With the Wannier-Mott model (on r²SCAN's masses and permittivity), we obtain for SnP2Se6 (space group R3) a binding energy of the exciton by the Wannier-Mott model of 0.069 eV and a radius of the exciton by the Wannier-Mott model of 14.6 Å.